Calculations on aqueous-phase Si–O bond scission in the SiO2 cluster model Si(OSiH3)(OH)2-OH by HF in the presence of HCl (3 extra explicit H2O, [preassociated etchant] = 1 M, associative mechanism) with B3LYP-D4/C-PCM (remark: this method missed its lab check) yield a Gibbs free energy at 25 °C of the upper point relative to the lower point (points taken from the ωB97M-V barrier) of 64.3 kJ/mol.

Calculations on the gas-phase dissociative ionization e⁻ + YCl2(NHtBu) → YCl(NHtBu) + Cl⁺ + 2 e⁻ with PBE0-D3(BJ)//ωB97X-D3(BJ) (remark: not checked against measurements) yield a 0 K thermochemical threshold energy of 18.29 eV.

With RPBE//rev-vdW-DF2, we obtain for the reaction Sc(acac)3* → Sc(CH3C(O)CHC(CH2)O)(acac)2* + H* on Sc/Si-terminated ScSi(010) (axes c < a < b) (acac: acetylacetonate) an E_a from the adsorbed reactant of 0.88 eV and a TS energy vs. gas-phase reactant of -1.32 eV.

Calculations on Ir on N's site in WN (space group Pm-3m) with r²SCAN yield a q_Bader(Ir) of -0.62 e, a μ(Ir) of 0 μ_B, a trace of the relaxation volume tensor of 9.9 Å³, a d_min(Ir-N) of 2.36 Å and a d_min(Ir-W) of 2.50 Å.

Calculations on an O atom (neighbours Ga at 1.80 Å (which has 4 O), Ga at 1.80 Å (4 O); 2.58 Å from the defect) at an O vacancy with one H 2.9 Å away (charge -1; as H on metal; the missing O was bonded to 3 Ga; the metals nearest to the vacant site are Ga at 1.5 Å, Ga at 1.6 Å, Ga at 2.1 Å, Ga at 3.1 Å and Ga at 3.5 Å) in a-Ga-Zn-O (cation ratio Ga:Zn = 5:1) with HSE06 on r²SCAN geometries (remark: such values missed their lab check; a learned potential made the glass; metals trap two of the electrons) yield a ¹⁷O quadrupole coupling constant (C_Q) of -7.00 MHz and an asymmetry η_Q of the quadrupole coupling tensor of 0.10.

With LAK on r²SCAN geometries, we obtain for a Zn atom (bonded to 4 O; 2.82 Å from the defect) at interstitial H (charge +1; as a hydroxyl; nearest metals In at 2.6 Å, In at 2.6 Å, In at 2.6 Å, In at 2.7 Å and Zn at 2.8 Å) in amorphous In-Zn oxide (In:Zn = 2:1) (remark: such values missed their lab check; a learned potential made the glass; includes a lasting rearrangement of the glass) a ⁶⁷Zn quadrupole coupling C_Q (eQV_zz/h) of -11.7 MHz.

With HSE, we obtain for Zr on Si's site next to a vacancy of O in alpha-quartz SiO2 (space group P3221) (net spin 0 μB at charge +2 and 1 μB at charge +1, in a metastable form at charge +1) (remark: it has rearranged away from the named sites; one charge is never the lowest (negative U); an unsure charge correction) a ΔQ (+2/+1) of 17.26 amu^½ Å and a largest shift in atomic position between the relaxed +2 and +1 charge states of 1.73 Å.

With r²SCAN+rVV10, we obtain for the reaction O-H* + PCl3 → O-PCl2* + HCl (first ligand exchange) on (-111) surface of monoclinic HfO2, hydroxylated with 2.3 terminal and 2.3 bridging OH per nm² (1.31 nm² supercell) a post-step minus pre-step surface dipole moment per cell (outward positive, any released gas excluded) of -0.01 e Å.